Calculated properties

Compound & Case & Method & Remark & ²H NMR quadrupolar coupling parameter C_Q [MHz] & Electric field gradient asymmetry parameter \\
\hline
In-Ga-Zn oxide (amorphous, 1:1:2 metal atomic ratio) & H atom (of a hydroxyl; nearest O at 0.970 and 2.63 Å; its O has Zn at 2.01 Å (which has 4 O), Zn at 2.08 Å (5 O), In at 2.36 Å (6 O)) at interstitial H (charge +1; as a hydroxyl; nearest metals Zn at 2.4 Å, Zn at 2.6 Å, Zn at 2.9 Å, In at 2.9 Å and In at 3.4 Å) & r²SCAN & such values missed their lab check, which had only other elements; a learned potential made the glass & 0.292 & 0.02 \\
InGaZnO$_{4}$ (amorphous) & H atom (of a hydroxyl; nearest O at 0.974 and 2.08 Å; its O has Ga at 1.91 Å (which has 4 O), In at 2.21 Å (6 O)) at interstitial H (charge -1; as a hydroxyl; nearest metals Ga at 2.5 Å, Ga at 2.7 Å, In at 2.7 Å, Zn at 2.7 Å and Ga at 2.8 Å) & r²SCAN & such values missed their lab check, which had only other elements; a learned potential made the glass; it may ionize in a larger cell; metals trap two of the electrons, and in HSE06 such forms are almost never as stable as charge +1; includes a lasting rearrangement of the glass & 0.266 & 0.08 \\
In-Ga-Zn oxide (amorphous, 3:1:2 metal atomic ratio) & H atom (of a hydroxyl; nearest O at 0.970 and 2.21 Å; its O has In at 2.15 Å (which has 6 O), In at 2.17 Å (6 O), Zn at 2.25 Å (5 O)) at interstitial H (charge -1; as a hydroxyl; nearest metals In at 2.6 Å, In at 2.6 Å, Ga at 2.7 Å, Zn at 2.8 Å and In at 3.1 Å) & r²SCAN & such values missed their lab check, which had only other elements; a learned potential made the glass; it may ionize in a larger cell; metals trap two of the electrons, and in HSE06 such forms are almost never as stable as charge +1 & 0.282 & 0.05 \\
amorphous Ga-Zn oxide (Ga:Zn = 1:5) & H atom (neighbours Zn at 1.62 Å (which has 3 O), Zn at 1.73 Å (3 O); nearest O at 2.53 and 2.77 Å) at interstitial H (charge -1; as H on metal; nearest metals Zn at 1.6 Å, Zn at 1.7 Å, Zn at 3.2 Å, Zn at 3.2 Å and Zn at 3.2 Å) & r²SCAN & such values missed their lab check, which had only other elements; a learned potential made the glass; usually not the lowest form at this charge & 0.051 & 0.81 \\
non-crystalline Ga-Zn oxide of metal composition Ga:Zn = 2:1 & H atom (neighbours Ga at 1.57 Å (which has 3 O); nearest O at 2.66 and 2.73 Å) at an O vacancy holding one H (charge +1; as H on metal; the missing O was bonded to 2 Ga and 2 Zn; nearest metals Ga at 1.8 Å, Zn at 2.1 Å, Ga at 2.4 Å, Zn at 2.6 Å and Ga at 3.4 Å) & HSE06 on r2SCAN geometries & such values missed their lab check, which had only other elements; a learned potential made the glass & 0.078 & 0.05 \\
non-crystalline In-Zn oxide of metal composition In:Zn = 1:1 & H atom (neighbours In at 1.86 Å (which has 5 O), In at 2.21 Å (4 O); nearest O at 2.59 and 2.79 Å) at an O vacancy holding one H (charge +1; as H on metal; the missing O was bonded to 4 In; nearest metals In at 2.1 Å, In at 2.2 Å, In at 2.8 Å, Zn at 3.2 Å and In at 3.2 Å) & LAK on r2SCAN geometries & such values missed their lab check, which had only other elements; a learned potential made the glass; includes a lasting rearrangement of the glass & 0.036 & 0.50 \\
In-Ga-Zn oxide (amorphous, 5:1:3 metal atomic ratio) & H atom (neighbours Zn at 1.63 Å (which has 3 O), Zn at 1.66 Å (3 O); nearest O at 2.49 and 2.58 Å) at interstitial H (charge -1; as H on metal; nearest metals Zn at 1.6 Å, Zn at 1.7 Å, Zn at 2.9 Å, In at 2.9 Å and Ga at 3.0 Å) & HSE06 on r2SCAN geometries & such values missed their lab check, which had only other elements; a learned potential made the glass; usually not the lowest form at this charge & 0.094 & 0.12 \\
In-Ga-Zn oxide (amorphous, 1:3:2 metal atomic ratio) & H atom (of a hydroxyl; nearest O at 0.971 and 2.54 Å; its O has Ga at 1.99 Å (which has 5 O), Ga at 2.02 Å (4 O), In at 2.43 Å (5 O)) at an O vacancy holding two H (charge +2; as one H on metal and a hydroxyl; the missing O was bonded to 2 In, 1 Ga and 1 Zn; nearest metals Ga at 1.7 Å, In at 2.2 Å, Zn at 2.6 Å, In at 2.7 Å and Ga at 3.7 Å) & HSE06 on r2SCAN geometries & such values missed their lab check, which had only other elements; a learned potential made the glass & 0.286 & 0.02 \\